Simulation summary

1. AgSbTe (Pnma, No. 62): HSE06 with spin-orbit coupling inversion energy by HSE06 (negative if inverted) -0.13 eV